| crystal | symmetry | system | functional | remark | result |
|---|---|---|---|---|---|
| WTa2Si2 | No. 127 | - | PET-OMAD-S (machine-learned potential) | without LO-TO splitting | highest phonon wavenumber at q = 0 (without LO–TO splitting) 482 cm⁻¹ |
| Sc3Co6CdIn2 | C2/m | - | OFR2 | doubtful: it includes the strain energy of another functional's geometry | enthalpy of formation -0.14 eV per atom |
| GaPt2Sc | No. 139 | - | PBEsol | - | D(E) averaged from about 0.2 eV below to about 0.2 eV above E_F 0.299 states/eV per atom; Fermi velocity averaged over the Fermi surface 3.216 10⁵ m/s; G_Hill 44.90 GPa; aggregate Young's modulus Y (VRH) 124.3 GPa; elastic modulus C11 202.4 GPa; elastic modulus C12 184.2 GPa |
| Cd2MgS3 | No. 71 | +4.5% shear strain between [010] and [001] | DD-r2SCANH | - | calculated direct gap E_g,dir 1.968 eV |